Calculated properties

[HSE] Cu2InGaO4 (P-3m1): calculated smallest direct gap = 3.02 eV, calculated band-gap energy (incl. SOC) = 1.87 eV